Formula; Space group; Functional; B_0 [GPa]
CuYSe₂; P2/m; DFT-PBEsol; 62
Ga₂ZnLa₂; C2/m; SevenNet-0 (machine-learned potential); 49
Ca₃SiO₄Br₂; P1̄; MACE-MPA-0 (machine-learned potential); 37
GaInSe₂; Pmn2₁; DFT-PBEsol; 35
Zn5In2TeSe7; Cm; PET-OMAD-S+D3(BJ) (machine-learned potential); 52
Cu₃CoPt₂Ti₂; Pm; PET-OMat-S (machine-learned potential); 174
GaIn₃AsPSb₂; Amm2; PET-MAD-S 1.6+D3(BJ) (machine-learned potential); 53
Ni₂SrSi₂N; I4/mmm; DFT-PBEsol; 136
MoNb₄Ta₄; I4/mmm; PET-OMAD-S (machine-learned potential); 168
AgPd₂V; P4/mmm; DFT-PBEsol; 178
KSn2Se2S2; P1; PET-MAD-S 1.6 (machine-learned potential); 18
Ag₂Ta₃; I4/mmm; PET-MAD-S 1.6 (machine-learned potential); 148
Hf3TaNi2; Fmm2; DFT-PBEsol; 164
Sn₃Ga₁₂Sb₆TeS₂; Fmm2; MACE-MPA-0+D3(BJ) (machine-learned potential); 51
Bi₂AgNi; P3̄m1; DFT (LDA); 93
Fr2TlAlF6; Fm-3m; PET-MAD-S 1.6 (machine-learned potential); 39
SnAg₂LaGe; I4mm; DFT-PBEsol; 85
AgYCaSrSe₄; P2/m; DFT-HSE06; 54
RuFe₅Ti₃Ge₃; Imm2; DFT-r2SCAN; 234
In₆Ti₅Hf; Immm; SevenNet-l3i5 (machine-learned potential); 98
Co₃FeTi₁₂; C2/m; MACE-MPA-0 (machine-learned potential); 134
Sr₃SiCl₂; Immm; PET-MAD-S 1.6 (machine-learned potential); 27
Mo₄S₆TeSe; P1; PET-OMat-S+D3(BJ) (machine-learned potential); 55
Ga₂In₅AsSb₆; Cm; DFT-PBEsol; 46